Simulation summary

Sc2Mo2AlC2N (P63/mmc) / r²SCAN, from the Fermi surface / directionally averaged Drude plasma energy: 1.43 eV